First-principles data

Task: estimate the DFT (PBEsol) result for hexagonal KLuTe$_{2}$ (#194).
Answer: elastic modulus C$_{13}$ 18.00 GPa, elastic modulus C$_{33}$ 52.82 GPa, elastic modulus C$_{44}$ 18.90 GPa, polycrystalline Poisson's ratio ν (Hill average) 0.247, polycrystalline P-wave velocity 3.095 km s⁻¹ and speed of sound (shear waves, polycrystal) 1.794 km s⁻¹

Q: What does HSE06 hybrid DFT give for CuAu-ordered CuInS2 (P-4m2) (+1.6% biaxial strain in the (001) plane, other dimensions held)?
A: The absorption edge at α = 10 μm⁻¹ is 2.791 eV, the R at 589 nm is 20.17 %, the refractive index at a wavelength of 589 nm is 2.612, the k (589 nm) is 0.203, the refractive index at a wavelength of 193 nm is 2.389 and the k (193 nm) is 1.411.
When unstrained CuInS2 (chalcopyrite, I-42d) is measured, the refractive index is 2.6.

Task: estimate the DFT (PBEsol) result for trigonal IrNiCoCu (#156).
Answer: magnetization M 0.69 Bohr magnetons per atom

Task: estimate the r2SCAN meta-GGA result for monoclinic Sr$_{2}$TeSeV$_{4}$O$_{16}$ (#12) (ε_[100] = +1%, uniaxial) (remark: doubtful).
Answer: m$_{h}$* (harmonic average over directions) 2.689 m_e